r²SCAN+rVV10 gives antipolar orthorhombic (Pbca) ZrO$_2$ doped with 12.5 cat.% Gd, charge-compensated by oxygen vacancies on 3.12% of the O sites (coherent with the (001) plane of the polar phase at -2% biaxial strain, in its own most stable orientation, one SQS supercell (Zr$_{28}$Gd$_4$O$_{62}$)) an effective coordination number of Gd of 6.8, a mean bond length of Gd of 2.318 Å, an effective coordination number of Zr of 6.6, a mean bond length of Zr of 2.139 Å, an effective coordination number of O of 3.4 and a mean bond length of O of 2.151 Å. r²SCAN+rVV10 predicts that tetragonal (P42/nmc) HfO2 with Gd on 12.5% of the cation sites and compensating vacancies on 3.12% of the O sites (clamped to the polar phase's (111) plane at 0% biaxial strain, in its own lowest orientation, one quasi-random Hf28Gd4O62 cell) (remark: the tetragonal cell is distorted, and is tetragonal only on average) has an effective coordination number of Gd of 7.7, a mean bond length of Gd of 2.361 Å, an effective coordination number of Hf of 6.7, a mean bond length of Hf of 2.138 Å, an effective coordination number of O of 3.4 and a mean bond length of O of 2.157 Å.